Calculated properties

1. Mg2In4AlZnSn4 (space group #23): DFT-r2SCAN volume 25 Å³ per atom
2. Be2Zn2STe3 (space group #25): MACE-MPA-0 (machine-learned potential) volume 24 Å³ per atom